{"compound": "(11-20) GaV2C surface", "space_group": "R3m", "system": "slab thickness = 4.3 Å", "method": "DFT-r2SCAN", "N(E) within ~0.2 eV of EF [states/eV per atom]": 0.335}
{"compound": "(10-10) Ni3Sc2Si surface", "space_group": "P6_3/mmc", "system": "slab thickness = 4.3 Å", "method": "DFT-HSE06", "N(E) within ~0.2 eV of EF [states/eV per atom]": 0.313}